Ba3MoO6 (C2/m) by r²SCAN+D3(BJ)-ATM → harmonic average of the effective mass of holes over crystal directions 1.861 m_0
In5P3S3 (Pmm2) by PBEsol → harmonic average of the effective mass of holes over crystal directions 1.057 m_0, G_Hill 15.97 GPa, aggregate Young's modulus Y (VRH) 41.89 GPa, νH 0.311, isotropic aggregate VP 3.643 km s⁻¹, transverse sound velocity vt of the polycrystalline aggregate 1.907 km s⁻¹
Mg2GaPN4 (Pmn21) by PBEsol (remark: doubtful) → harmonic average of the effective mass of holes over crystal directions 1.492 m_0
BaSr3Mg2Sb3As (Cm) by r2SCAN → harmonic average of the effective mass of holes over crystal directions 0.516 m_0, highest Gamma-point phonon wavenumber of the calculated cell 245.6 1/cm, E_mix (ref. BaSr3Mg2Sb4 and BaSr3Mg2As4, both Cm) 5.876 meV atom⁻¹